First-principles data

InSc2S (R3m), (11-20) face, 5.3 Å thick film; PBEsol; surface energy: 1.19 J/m²
Al8LaMg3 (P3), neutral Mg antisite on the Al site (MgAl) (site 1 of 4), vs. pure elements, 36 atoms/cell; PBEsol; formation energy: 0.24 eV
Cu4PdY5 (P4/mmm), (110) face, 4.9 Å thick film; r2SCAN; work function: 3.14 eV
ordered IrIn0.2Al0.8 (P4/mmm), (101) face, 8.8 Å thick film; optPBE-vdW; work function: 4.30 eV
La2AuCu4Si3 (C222), Al substituting for Si (5-fold site), 1 in 9; PBEsol; density of states within about 0.4 eV of the Fermi level: 0.460 states/eV per atom
CoNiCu (P4mm), (110) surface, 3.5 Å film; HSE06 (remark: doubtful: it includes the strain energy of another functional's geometry); surface energy: 1.57 J/m²
Y4As3Te (Pmmm), I substituting for Te, 1 in 4; r2SCAN; lattice constant a: 4.158 Å; lattice constant b: 5.915 Å; lattice constant c: 8.408 Å; mean distance from the doped site to its 6 nearest neighbours: 3.115 Å; change in volume per atom: 0.138 %
TcCl3 (C2/m), sheet, 3 layers; r2SCAN; density of states within about 0.2 eV of the Fermi level: 0.790 states/eV per atom
AlGaMgS3Se (P1); mTASK; hole mass (harmonic mean over directions): 1.486 m_e
RhCrTa4 (P2/m); OFR2; calculated band gap: 0.00 eV
Sn2KI5 (Fmmm), Ag incorporated on the Sn sublattice (AgSn), 1-in-8 replacement; MACE-MPA-0 (machine-learned potential); substitution energy: 0.91 eV
Nb5GaSn2 (C2/c); PBEsol; lattice constant a: 11.76 Å; lattice constant b: 10.59 Å; lattice constant c: 5.115 Å